When SrSn(010)/GaPO$_4$(10$\bar{1}$2) is calculated with r2SCAN+rVV10 with HSE06 band edges (remark: this method failed a lab check: a barrier's change between two metals on one substrate), the Schottky barrier to the conduction band is 2.91 eV and the Schottky barrier to the valence band is 3.80 eV.